Calculated properties

Within r²SCAN+rVV10, the reaction N-Ta(NtBu)(NEt2)2* + N2H4 → N-Ta(NtBu)(NEt2)(NHNH2)* + HNEt2 (co-reactant's ligand exchange; following N-H* + Ta(NtBu)(NEt2)3 → N-Ta(NtBu)(NEt2)2* + HNEt2; the grafted Ta is bonded to one NH of the surface) on β-Si$_{3}$N$_{4}$(0001) with respective NH$_{2}$ and NH surface densities of 6.0 and 6.0 nm⁻² (periodic cell with a 1.50 nm² cross section) is found to have a pre-reaction HOMO level of the slab relative to E$_{vac}$ of -4.28 eV, a vacuum-aligned lowest empty level of the slab before the surface reaction of -0.68 eV and a change in outward dipole moment per cell from the initial surface to the transition state of -0.08 e Å. The etch step (*Si)2SiH2 → the surface without it + SiH2(g) (SiH2 leaving; once the site has reacted with 1 H2) on (2×1)-reconstructed Si$_{0.5}$Ge$_{0.5}$(100) surface with each dimer atom terminated by one hydrogen atom (Si site, nearest neighbors before the step: H 1.49 Å, H 1.49 Å, Si 2.35 Å, Si 2.35 Å, bond broken: 2.35 Å, cell area: 1.22 nm²) was studied in r²SCAN+rVV10 (remark: its k-points omit Γ, so the gap may be too wide; one random arrangement of the alloy), where its E$_{HOMO}$ (slab, before reaction, vs. vacuum) equals -5.07 eV, its LUMO level of the slab before the etch step (E$_{vac}$ = 0) equals -3.31 eV, its top of the slab's occupied states relative to vacuum at the end of the step, with any evolved gas removed equals -5.16 eV and its E$_{LUMO}$ − E$_{vac}$ of the slab (after the step, any gaseous product desorbed) equals -4.37 eV. The etch step (*O)2SiF2 + HF(g) + HF(g) → (*O)SiF3 + *OH + HF(g) (HF breaking the Si-O back bond, with a second HF as the proton's relay; once the site has reacted with 1 HF) on a-SiO$_{2}$ surface at a coverage of 4.1 F nm⁻² (at the Si atom initially bonded to two F (1.56, 1.57 Å) and two O (1.60, 1.60 Å), 1.60 Å bond cleaved, 1.45 nm² surface cell) was studied in r²SCAN+rVV10 (remark: one edge is a state of the slab's back; one patch of a glass that a learned potential made; one site of one small amorphous model; the surface is metastable, as it has a lower form), where its E$_{HOMO}$ (slab, before reaction, vs. vacuum) equals -8.84 eV, its LUMO level of the slab before the etch step (E$_{vac}$ = 0) equals -2.33 eV and its top of the slab's occupied states relative to vacuum at the end of the step, with any evolved gas removed equals -8.69 eV. The etch step (*Si)2(*SiH)SiH → the surface without it + SiH2(g) (SiH2 leaving, with its neighbour's H) on dimerized Si(100)-(2×1) with one terminal Si-H bond per dimer atom (periodic slab with a lateral area of 1.18 nm²) was studied in r²SCAN+rVV10 (remark: its k-points omit Γ, so the gap may be too wide), where its E$_{HOMO}$ (slab, before reaction, vs. vacuum) equals -5.26 eV and its LUMO level of the slab before the etch step (E$_{vac}$ = 0) equals -3.56 eV. The reaction O-H* + NbCl5 → O-NbCl4* + HCl (first ligand exchange) on hydroxylated monoclinic HfO$_{2}$(-111) surface bearing 2.3 terminal OH and 2.3 bridging OH per nm² (periodic cell with a 1.31 nm² cross section) was studied in r²SCAN+rVV10, where its pre-reaction HOMO level of the slab relative to E$_{vac}$ equals -7.02 eV and its vacuum-aligned lowest empty level of the slab before the surface reaction equals -2.18 eV.